Computed values

We ran PBE on CdZn$_4$S$_4$Te (R3m) (under biaxial strain of -2% in the (0001) plane) and found that its volume is 22.5 Å³ per atom. We ran r2SCAN+rVV10 on InLiO (P4/mmm) and found that its volume is 13.2 Å³ per atom.